{"compound": "SiC", "space_group": "P63mc", "system": "W on Si's site at the C core of the basal 90° Shockley partial, 4H polytype, Burgers vector 1/3⟨1-100⟩, line along ⟨11-20⟩, glide plane (0001), core structure: glide set, with the double-period reconstruction, one defect per 12.3 Å of line", "method": "HSE06 on r²SCAN geometries", "remark": "not checked against measurements", "ε(0/-1) − E_VBM in the bulk [eV]": 3.13}